First-principles data

ordered In0.6Ga0.4N (space group Cm, no. 8), point defect S_N (site 2 of 5), 1 in 15
functional: DFT (LDA)
remark: doubtful: it includes the strain energy of another functional's geometry
substitution energy E_sub: 0.87 eV